{"compound": "MgZrO3", "space_group": "Pnma, no. 62", "method": "rSCAN", "hole effective mass mh* harmonically averaged over directions [m_0]": 0.903}
{"compound": "CaMgTe2O8", "space_group": "P-3m1, no. 164", "method": "PBEsol", "remark": "doubtful", "hole effective mass mh* harmonically averaged over directions [m_0]": 5.857}
{"compound": "InSb3STe5", "space_group": "Cm", "method": "r2SCAN+D3(BJ)", "remark": "doubtful", "hole effective mass mh* harmonically averaged over directions [m_0]": 0.257}
{"compound": "Pt3NiO8", "space_group": "R-3m, no. 166", "system": "freestanding sheet, 2-layer-thick film", "method": "r2SCAN+rVV10", "remark": "doubtful", "hole effective mass mh* harmonically averaged over directions [m_0]": 3.041}
{"compound": "CuAlSSe", "space_group": "Ama2, no. 40", "method": "r2SCAN", "hole effective mass mh* harmonically averaged over directions [m_0]": 0.488}
{"compound": "RhTeBr", "space_group": "P2_1/m, no. 11", "system": "freestanding sheet, 4-layer-thick film", "method": "r2SCAN+D3(BJ)", "remark": "doubtful", "hole effective mass mh* harmonically averaged over directions [m_0]": 0.786}
{"compound": "TiSnPtS6", "space_group": "R3", "system": "sheet, 1 layer", "method": "rVV10", "hole effective mass mh* harmonically averaged over directions [m_0]": 0.513}
{"compound": "Al5PSb4", "space_group": "Imm2, no. 44", "method": "PBEsol", "hole effective mass mh* harmonically averaged over directions [m_0]": 0.295, "G_Hill [GPa]": 31.20, "Young's modulus E in the Hill approximation [GPa]": 79.43, "maximum phonon frequency at Γ (simulation cell) [1/cm]": 403.1, "Hill-averaged Poisson ratio": 0.273, "HV (empirical estimate) [GPa]": 4.711}
{"compound": "GaAl3AsP2Bi", "space_group": "Cm, no. 8", "method": "HISS", "hole effective mass mh* harmonically averaged over directions [m_0]": 0.228, "G_Hill [GPa]": 46.04, "Young's modulus E in the Hill approximation [GPa]": 115.2, "maximum phonon frequency at Γ (simulation cell) [1/cm]": 412.0, "Hill-averaged Poisson ratio": 0.251, "vL (polycrystal) [km/s]": 5.591}
{"compound": "HfV2O6", "space_group": "C2/m", "method": "HISS", "hole effective mass mh* harmonically averaged over directions [m_0]": 3.013, "largest on-site spin moment [Bohr magnetons]": 0.794}
{"compound": "Sr2HfZrO6", "space_group": "I4/m", "method": "PBEsol", "remark": "doubtful", "hole effective mass mh* harmonically averaged over directions [m_0]": 2.468}
{"compound": "InAl4AsPSb3", "space_group": "Cm, no. 8", "method": "optB88-vdW", "remark": "doubtful", "hole effective mass mh* harmonically averaged over directions [m_0]": 0.196}
{"compound": "AlGa3S4Se2", "space_group": "Cm, no. 8", "method": "PBEsol", "hole effective mass mh* harmonically averaged over directions [m_0]": 0.668, "G_Hill [GPa]": 18.87, "Young's modulus E in the Hill approximation [GPa]": 46.36, "maximum phonon frequency at Γ (simulation cell) [1/cm]": 457.5, "E_mix (ref. Ga2S2Se and Al2S2Se, both I41md) [meV per atom]": 1.105, "Hill-averaged Poisson ratio": 0.228}
{"compound": "Mg5ZnGe3O12", "space_group": "P1, no. 1", "method": "PBEsol+D3(BJ)", "remark": "doubtful", "hole effective mass mh* harmonically averaged over directions [m_0]": 6.914}
{"compound": "InAl4GaSe5S", "space_group": "Cm, no. 8", "method": "LDA", "hole effective mass mh* harmonically averaged over directions [m_0]": 0.376}
{"compound": "CaBi2O4", "space_group": "R-3m, no. 166", "system": "freestanding sheet, 2-layer-thick film", "method": "rev-vdW-DF2", "hole effective mass mh* harmonically averaged over directions [m_0]": 1.096}